Computed values

We ran r²SCAN on titanium manganese boride (TiMn₂B₄) (space group Immm, #71) and found that its zz component of the Ti electric-field-gradient tensor in its principal axis system is -1.76 ×10²¹ V/m², its asymmetry parameter η of the Ti EFG tensor is 0.06, its absolute value of the nuclear quadrupole coupling constant of titanium is 10.5 MHz, its position of the highest-frequency peak in the titanium NQR spectrum is 2.25 MHz, its zz component of the Mn electric-field-gradient tensor in its principal axis system is -2.36 ×10²¹ V/m² and its asymmetry parameter η of the Mn EFG tensor is 0.94.
When intermetallic Ti₂CuAu (space group P4mm, #99) is calculated with r²SCAN, the Ti 3d orbital occupancy per atom is 2.9, the centroid of the occupied Ti 3d PDOS (E_F = 0) is -1.44 eV, the Cu 3d orbital occupancy per atom is 9.7, the centroid of the occupied Cu 3d PDOS (E_F = 0) is -3.24 eV, the Au 5d orbital occupancy per atom is 9.6 and the centroid of the occupied Au 5d PDOS (E_F = 0) is -5.42 eV.
We ran r²SCAN on Fr2CuH3 (space group C2/c) and found that its r²SCAN bandgap excluding SOC is 1.45 eV.
When Mg₈B₅N₁₀I (space group Imma, #74) is calculated with HSE06, the calculated smallest direct band-gap energy E_g,dir is 3.96 eV, the bandgap calculated with spin–orbit coupling (SOC) is 3.93 eV and the calculated direct gap E_g,dir with spin-orbit coupling included is 3.96 eV.